Simulation summary

Crystal; Space group; Case; Functional; Remark; Result
the gas-phase dissociation SnH3(OSiMe3) → SnH2(OSiMe3) + H; -; -; B2GP-PLYP-D3(BJ)//ωB97X-D3(BJ); not checked against measurements; bond dissociation energy at 0 K 3.07 eV
anatase TiO2; I4_1/amd; Bi substituting for Ti, minimum-energy configuration at every charge state; DD-r²SCAN; not checked against measurements; "relaxation volume in charge state -1 with the Fermi level at the valence band maximum 20.3 Å³; relaxation volume in charge state -1 with the Fermi level at the conduction band minimum 20.5 Å³; ∂E^f/∂ε_biax, (001) plane, tensile ε > 0, q = -1, EF = VBM -220 meV/%; ∂E_form/∂ε for [100] uniaxial loading with free lateral relaxation, tensile strain positive, charge -1, Fermi energy at the VBM -88 meV/%"